Simulation summary

Q: What does PBEsol give for Ti3CoPd2 [#123]?
A: The density of states within about 0.4 eV of the Fermi energy is 1.211 states/eV per atom, the spin polarization around the Fermi energy is 1.87 % and the largest local magnetic moment (spin contribution) is 0.240 μ_B.

Task: estimate the rVV10 result for a nanosheet of ordered HfS0.5Se1.5 [#31] (1 layer).
Answer: effective mass of electrons 0.35 m0

Q: What does r2SCAN give for Ba2PrSbO6 [R-3]?
A: The mean atomic volume is 16 Å^3/atom.

Q: What does WC give for Mg6PtAg2 [#164] (remark: doubtful: it includes the strain energy of another functional's geometry)?
A: The E_form is -0.3 eV per atom.

Q: What does LDA give for the (100) surface plane of ordered Sn0.4Ge0.6Se0.2Te0.8 [#44] (8.4 Å film)?
A: The electron affinity (EA) is 4.3 eV.

Task: estimate the HSEsol result for the (100) surface of YMoN3 [Ama2] (11.2 Å film).
Answer: ionization energy 5.2 eV

Q: What does LDA give for the (010) surface plane of Y3Sc7 [#12] (9.4 Å film)?
A: The density of states within about 0.2 eV of the Fermi energy is 2.477 states/eV per atom.

Task: estimate the BEEF-vdW result for Ca2Pt4CuGe3 [#115].
Answer: density of states within about 0.4 eV of the Fermi energy 0.489 states/eV per atom

Task: estimate the r2SCAN result for Fe2Si [P4/mmm] (remark: doubtful: it includes the strain energy of another functional's geometry).
Answer: E_form -0.2 eV per atom
Experimentally, Fe2Si (phase not stated) has a formation enthalpy of -77.9 kJ/mol, or -0.269 eV/atom.

Q: What does PBEsol give for neutral antisite molybdenum on the tantalum sublattice (Mo_{Ta}) (site 3 of 4) in Ta4NbMo2C7 [#8] (42-atom cell)?
A: The density of states within about 0.4 eV of the Fermi energy is 0.395 states/eV per atom.

Q: What does rev-vdW-DF2 give for a (10-10) film of YPt2Ga (about 11 Å thick (on the ordered crystal's own axes))?
A: The density of states within about 0.2 eV of the Fermi energy is 0.484 states/eV per atom.

Task: estimate the SevenNet-0+D3(BJ) (machine-learned potential) result for oxygen-site fluorine (F_{O}) (4-fold site) in KAgCO3 (silver potassium carbonate) [#73] (1 in 12).
Answer: energy of substitution 0.3 eV

Task: estimate the PBEsol result for MnFeAu4Zn2 [#123].
Answer: mean atomic volume 15 Å^3/atom

Q: What does HSE06 give for the (100) surface of SrFeRhAs2 [I-4m2] (7.9 Å film)?
A: The work function φ is 3.9 eV.

Task: estimate the WC result for the (11-20) surface of LaPbSbO6 [P312] (10.9 Å film).
Answer: electron affinity (EA) 5.0 eV

Q: What does r2SCAN+D3(BJ) give for a sheet of CaOCl [C2/m] (2 layers)?
A: The directionally averaged hole effective mass (harmonic mean) is 1.746 m0.

Q: What does HSE06 give for Mg substituting for Al (site 1 of 4) in InAl4P2As3 [Imm2] (1 in 12)?
A: The calculated widest DOS gap near the Fermi level EF is 1.829 eV and the calculated occupied-unoccupied gap is 0.000 eV.

Task: estimate the r2SCAN result for Zr3RhGa5 [#157].
Answer: density of states within about 0.4 eV of the Fermi energy 0.385 states/eV per atom

Q: What does r2SCAN give for Re substituting for S (site 1 of 3) in V5S8 [C2/m] (1 in 16) (remark: doubtful)?
A: The total spin magnetic moment of the cell is 11.01 μ_B and the largest local magnetic moment (spin contribution) is 1.824 μ_B.

Q: What does r2SCAN give for the (001) surface plane of In2Te [#12] (18.5 Å film) (remark: doubtful: it includes the strain energy of another functional's geometry)?
A: The surface energy is 0.0 J m-2.

Task: estimate the r2SCAN result for the (11-20) surface plane of KTiS2 [#160] (3.5 Å film) (remark: doubtful: the cell's symmetry or starting geometry may have kept it from a lower structure).
Answer: calculated Eg 0.0 eV

Q: What does TPSS give for Ba2CaAl2P4 [#12] (remark: doubtful: it includes the strain energy of another functional's geometry)?
A: The E_form is -1.1 eV per atom.

Q: What does HSE06 give for boron-site aluminum (Al_{B}) in LaBS3 [#12] (1 in 8)?
A: The energy of substitution is -1.4 eV.

Q: What does LDA give for Hf2TiO6 [#136] (remark: doubtful: it includes the strain energy of another functional's geometry)?
A: The E_form is -3.8 eV per atom.